Computed values

According to r2SCAN meta-GGA, Lu₃SbO₃ [C2/m] has a theoretical E_gap of 0.41 eV.
At the PET-MAD-S 1.6 (machine-learned potential) level, Ti₈SnGeN₄O₂ [Imm2] (biaxially strained by -1.2% in the (001) plane) shows an E_strain of 3.097 meV atom⁻¹ and a mean biaxial stress (tension positive) of -3.748 GPa.
At the DFT-LDA level, Li₂YScSe₄ [P2/m] (remark: doubtful) shows an electron effective mass of 0.45 m0.
At the r2SCAN meta-GGA level, K₂HgCl₄ [C2/m] shows a formation energy per atom of -1.60 eV/atom.
According to rev-vdW-DF2, H₃Se₂ [P1] (remark: without LO-TO splitting) has a top zone-centre optical mode of 2259 cm-1.
At the DFT (PBEsol) level, Au₁₂Pb₃Sb [Fmm2] shows a N(E) within ~0.4 eV of EF of 0.302 states/eV per atom.
At the r2SCAN meta-GGA level, Mn₃Pt [P4̄m2] (biaxially strained by +4.5% in the (100) plane) shows a N(E) within ~0.4 eV of EF of 0.554 states/eV per atom and a largest on-site spin moment of 3.529 μ_B. Measurements on unstrained Mn3Pt (phase not stated) find an ordered moment of 3 μB (for Mn, 77 K, atomically ordered).
According to DFT (PBEsol), CsMgAlP₂ [C2/m] has a formation energy per atom of -0.60 eV/atom.
According to r2SCAN meta-GGA, Ca2ZrTiO6 [P4/mmm] has an energy at which optical absorption first reaches 10 per micrometre of 3.781 eV, a reflectivity R(λ = 589 nm) of 15.38 %, a refractive index at a wavelength of 589 nm of 2.291, a k at 589 nm of 0.000, a refractive index at a wavelength of 193 nm of 2.601 and a k at 193 nm of 1.375.
At the DFT (PBEsol) level, KLaHf₂O₆ [Amm2] shows a maximum first-shell bond length around potassium of 3.112 Å.
At the HSE06 hybrid DFT level, Mn₂GeCl₆ [P3̄1m] shows a theoretical E_gap of 4.32 eV.
According to PET-OMat-S (machine-learned potential), SrFeSn₂Ge [I4mm] has an elastic stiffness constant C44 of 20.84 GPa, a polycrystalline Poisson's ratio ν (Hill average) of 0.296, a longitudinal wave velocity of the polycrystalline aggregate of 3.836 km/s, a polycrystalline transverse sound velocity of 2.064 km/s and a Debye temperature derived from elastic moduli of 239.2 K.
According to MACE-MPA-0 (machine-learned potential), Na₂InBiBr₆ [R3] has an incompressibility of 15 GPa.
At the r2SCAN meta-GGA level, IrCu3 [C2/m] (+2% biaxial strain in the (001) plane) shows a unit-cell parameter a of 8.831 Å, a length of lattice vector b of 2.671 Å, a length of lattice vector c of 4.380 Å, a theoretical density of 12.72 g/cc, a mean NN distance of 2.555 Å and a distance from copper to the closest atom in its first coordination shell of 2.551 Å.
According to HSEsol, GaAl₃As₄ [R3m] (biaxially strained by -2% in the (0001) plane) has a theoretical E_gap of 1.79 eV. When unstrained Ga0.25Al0.75As (alloy, F-43m) is measured, the band gap is 2.0 eV (300 K, indirect, Schottky barrier photoresponse).
At the HSE06 hybrid DFT level, La₂ZrO₂ [I4/mmm] shows a volume of 26.2 A^3/atom.